Computed values

Calculations on Al3MnZrSc in P-3m1 with r2SCAN yield a mean E_vac for a set of vacancies of 2.15 eV. With r2SCAN, we obtain for ordered Zr0.5Ti0.5Ni in Amm2 a mean E_vac for a set of vacancies of 1.97 eV. Calculations on MgCu2-type Fe2Sc with PBEsol yield a mean E_vac for a set of vacancies of 2.79 eV. Calculations on Ti3Sc2Ge4 in Pnma with r2SCAN yield a mean E_vac for a set of vacancies of 2.07 eV.